{"formula": "La2NiAuZn", "sg": "P2_1/m", "xc": "r²SCAN", "ε′(633 nm)": -2.9, "imaginary part of the dielectric function at 633 nm": 18}
{"formula": "Sn3Ge2Te6", "sg": "R-3m", "xc": "r²SCAN+rVV10", "CIE L*": 84, "a* (CIELAB colour)": -3, "colour coordinate b*": 3, "CIELAB chroma": 4}
{"formula": "GdY2SbO7", "sg": "Cmcm", "xc": "r²SCAN", "average electron effective mass [m0]": 0.62}
{"formula": "MnTh2N3", "sg": "Immm", "xc": "r²SCAN", "magnetic moment [μB/atom]": 0.0}
{"formula": "Zr6InGa", "sg": "Pm-3", "xc": "r²SCAN", "modulus of rigidity [GPa]": 54.2, "elastic modulus (E) [GPa]": 138, "Poisson's coefficient ν": 0.27, "density [g/cm3]": 7.02, "B [GPa]": 102, "A^U": 0.18}
{"formula": "La6Au2N", "sg": "P2_1/c", "xc": "r²SCAN", "average Bader charge of La [e]": 1.04, "average Bader charge of Au [e]": -2.09, "average Bader charge of N [e]": -1.82}
{"formula": "KCoScBr6", "sg": "C2", "xc": "r²SCAN+U+rVV10", "ΔE_hull [meV/atom]": 27, "density [g/cm3]": 3.69}
{"formula": "vanadium tetrafluoride", "sg": "Pmna", "xc": "r²SCAN+U+rVV10", "compression modulus [GPa]": 30}